DFT results

| compound | symmetry | system | functional | enthalpy of formation [eV atom⁻¹] |
|---|---|---|---|---|
| W3Mo2S5Se5 | Cm | sheet, 1 layer | MACE-MPA-0+D3(BJ) (machine-learned potential) | -0.69 |
| InAl2PSb2 | P3m1, no. 156 | - | PBEsol | -0.12 |
| Co8Pt3 | C2/m | - | r2SCAN | -0.09 |
| Ni2AuSn2Sb2 | R-3m | - | r2SCAN | -0.14 |
| HgZn2S2Se | P3m1, no. 156 | - | HSE06 | -0.68 |
| VPd3 | P63/mmc | - | PBEsol | -0.26 |
| BaSr | I41/amd, no. 141 | - | PBEsol | 0.00 |
| Y3Ag2Si4 | C2/m, no. 12 | - | PET-OMat-S (machine-learned potential) | -0.62 |